the [SiCl<sub>3</sub>(CH<sub>2</sub>CH<sub>2</sub>CH<sub>3</sub>)···HOSiH<sub>2</sub>OSiH<sub>2</sub>OH]‡ transition state on the gas-phase pathway to SiCl<sub>2</sub>(CH<sub>2</sub>CH<sub>2</sub>CH<sub>3</sub>)(OSiH<sub>2</sub>OSiH<sub>2</sub>OH) + HCl (singlet path; path: proton relay through the neighboring OH; second reactant: a molecular model of a pair of neighbouring silanols; surface modeled: silica) was studied in ωB97X-D3(BJ), where its absolute frequency of the imaginary mode equals 393 cm-1, its bond length d_Cl–Si of the additional bond between the two reacting species equals 2.96 Å, its Cl-Si Mayer bond order (extra bond between the reactants) equals 0.16 and its Hirshfeld fragment charge (first reactant) equals -0.26 e.
Within ωB97X-D3(BJ), the first-order saddle point on the gas-phase reaction path from MoCl<sub>5</sub> + B(OH)(OSiH<sub>3</sub>)<sub>2</sub> to Mo(OB(OSiH<sub>3</sub>)<sub>2</sub>)Cl<sub>4</sub> + HCl (doublet path; second reactant: a molecular model of boron's hydroxyl; surface modeled: silica) is found to have an absolute frequency of the imaginary mode of 842 cm-1, a Hirshfeld fragment charge (first reactant) of 0.07 e and a net unpaired spin population on the atoms from the first reactant of 0.99.
Within ωB97X-D3(BJ), the TS of the oxidative addition CuCl(g) + H<sub>2</sub>O(g) → CuH(OH)Cl(g) (triplet pathway) is found to have an absolute frequency of the imaginary mode of 1242 cm-1, a Hirshfeld fragment charge (first reactant) of 0.17 e and a net unpaired spin population on the atoms from the first reactant of 1.21.
Within ωB97X-D3(BJ), the [C<sub>6</sub>H<sub>5</sub>NH<sub>2</sub>···Si(NH<sub>2</sub>)<sub>4</sub>]‡ transition state on the gas-phase pathway to NH<sub>3</sub> + Si(NH<sub>2</sub>)<sub>3</sub>(NHC<sub>6</sub>H<sub>5</sub>) (singlet path; second reactant: a molecular model of an amino group; surface modeled: silicon nitride) is found to have an absolute frequency of the imaginary mode of 1048 cm-1 and a Hirshfeld fragment charge (first reactant) of -0.12 e.
Within ωB97X-D3(BJ), the [SiCl<sub>3</sub>(CH<sub>2</sub>CH<sub>2</sub>CH<sub>3</sub>)···SiH(OSiH<sub>3</sub>)<sub>3</sub>]‡ transition state on the gas-phase pathway to SiHCl<sub>2</sub>(CH<sub>2</sub>CH<sub>2</sub>CH<sub>3</sub>) + SiCl(OSiH<sub>3</sub>)<sub>3</sub> (singlet path; second reactant: a molecular model of a hydride; surface modeled: silica) is found to have an absolute frequency of the imaginary mode of 160 cm-1, a silicon–silicon distance for the additional bond joining the two reactants of 2.95 Å, a Mayer bond order of the additional Si–Si bond between the two reactants of 0.20 and a Hirshfeld fragment charge (first reactant) of 0.00 e.
the transition state of the gas-phase reaction MoOCl4 + SiF(OH)(OSiH3)2 → MoO(OSiF(OSiH3)2)Cl3 + HCl (singlet path; second reactant: a molecular model of a silanol beside a fluoride; surface modeled: silica) was studied in ωB97X-D3(BJ), where its absolute frequency of the imaginary mode equals 889 cm-1 and its Hirshfeld fragment charge (first reactant) equals 0.10 e.
the [H<sub>2</sub>O···Si(OCH<sub>3</sub>)(OSiH<sub>3</sub>)<sub>3</sub>]‡ transition state on the gas-phase pathway to Si(OH)(OSiH<sub>3</sub>)<sub>3</sub> + CH<sub>3</sub>OH (singlet path; second reactant: a molecular model of a methoxy group; surface modeled: silica) was studied in ωB97X-D3(BJ), where its absolute frequency of the imaginary mode equals 161 cm-1 and its Hirshfeld fragment charge (first reactant) equals 0.39 e.
Within ωB97X-D3(BJ), the transition state of the gas-phase ligand exchange Ta((CH3)3CN)(N(CH3)2)3 + AlH3 → TaH((CH3)3CN)(N(CH3)2)2 + AlH2(N(CH3)2) (step 2 of 2 on the singlet surface) is found to have an absolute frequency of the imaginary mode of 215 cm-1, a bond length d_Ta–Al of the additional bond between the two reacting species of 2.74 Å, a Ta-Al Mayer bond order (extra bond between the reactants) of 0.27, a bond length d_N–Al of the additional bond between the two reacting species of 2.47 Å, a N-Al Mayer bond order (extra bond between the reactants) of 0.27 and a Hirshfeld fragment charge (first reactant) of 0.15 e.
Within ωB97X-D3(BJ), the transition state of the gas-phase reaction CoCp(CO) + B(OH)(OSiH3)2 → CoH(OB(OSiH3)2)Cp(CO) (triplet path; second reactant: a molecular model of boron's hydroxyl; surface modeled: silica) is found to have an absolute frequency of the imaginary mode of 817 cm-1, a bond length d_Co–O of the additional bond between the two reacting species of 2.33 Å, a Co-O Mayer bond order (extra bond between the reactants) of 0.16, a Hirshfeld fragment charge (first reactant) of 0.27 e and a net unpaired spin population on the atoms from the first reactant of 1.99.
the transition state for formation of Al(SiCl<sub>3</sub>)(CH<sub>3</sub>)<sub>2</sub> and CH<sub>4</sub> from Al(CH<sub>3</sub>)<sub>3</sub> and SiHCl<sub>3</sub> by homogeneous vapor-phase silylation (on the S = 0 spin surface) was studied in ωB97X-D3(BJ), where its absolute frequency of the imaginary mode equals 1307 cm-1, its bond length d_Al–H of the additional bond between the two reacting species equals 1.68 Å, its Al-H Mayer bond order (extra bond between the reactants) equals 0.26 and its Hirshfeld fragment charge (first reactant) equals 0.07 e.
Within ωB97X-D3(BJ), the transition state of the gas-phase reaction Hf(N(CH3)2)3Cp + C6H5OH → Hf(OC6H5)(N(CH3)2)3 + CpH (singlet path; second reactant: a molecular model of a phenolic hydroxyl; surface modeled: an oxidised carbon mask, or a resist) is found to have an absolute frequency of the imaginary mode of 1069 cm-1 and a Hirshfeld fragment charge (first reactant) of 0.06 e.
Within ωB97X-D3(BJ), the transition state of the gas-phase ligand exchange SiCl(CH3)3 + SiH3N(CH3)2 → SiCl(CH3)2(N(CH3)2) + SiH3CH3 (on the S = 0 spin surface) is found to have an absolute frequency of the imaginary mode of 273 cm-1, a silicon–silicon distance for the additional bond joining the two reactants of 2.89 Å, a Mayer bond order of the additional Si–Si bond between the two reactants of 0.14 and a Hirshfeld fragment charge (first reactant) of -0.12 e.
the TS of the oxidative addition RhCl(CO)<sub>2</sub>(g) + CH<sub>3</sub>OH(g) → RhH(CH<sub>3</sub>O)Cl(CO)<sub>2</sub>(g) (on the S = 0 spin surface) was studied in ωB97X-D3(BJ), where its absolute frequency of the imaginary mode equals 1003 cm-1 and its Hirshfeld fragment charge (first reactant) equals 0.16 e.
the transition state of the gas-phase ligand exchange Rh(acac)3 + AlH3 → RhH(acac)2 + AlH2(acac) (singlet path; acac: acetylacetonate) was studied in ωB97X-D3(BJ), where its absolute frequency of the imaginary mode equals 304 cm-1, its bond length d_Rh–Al of the additional bond between the two reacting species equals 3.02 Å, its Rh-Al Mayer bond order (extra bond between the reactants) equals 0.19 and its Hirshfeld fragment charge (first reactant) equals 0.25 e.
the transition state for gas-phase ligand exchange between MoOF<sub>4</sub> and SiH(CH<sub>3</sub>)<sub>3</sub> to give MoH(O)F<sub>3</sub> and SiF(CH<sub>3</sub>)<sub>3</sub> (on the S = 0 spin surface) was studied in ωB97X-D3(BJ), where its absolute frequency of the imaginary mode equals 184 cm-1, its bond length d_Mo–Si of the additional bond between the two reacting species equals 3.05 Å, its Mo-Si Mayer bond order (extra bond between the reactants) equals 0.21 and its Hirshfeld fragment charge (first reactant) equals -0.11 e.
Within ωB97X-D3(BJ), the transition state of the gas-phase reaction Ru(dmpd)2 + Si(OH)4 → Ru(OSi(OH)3)(dmpd) + Hdmpd (singlet path; second reactant: a molecular model of a silanol, in a model with no Si-H; surface modeled: silica; Hdmpd: 2,4-dimethyl-1,3-pentadiene, dmpd: 2,4-dimethylpentadienyl) is found to have an absolute frequency of the imaginary mode of 1366 cm-1 and a Hirshfeld fragment charge (first reactant) of 0.16 e.